Compound; Space group; System; Method; ΔE relative to the Cm ordered structure (56% unlike pairs) [meV/atom]
ordered Mg₀.₅Zn₀.₅O; Cm, #8; Cm order with 50% unlike pairs; RPBE; 1.193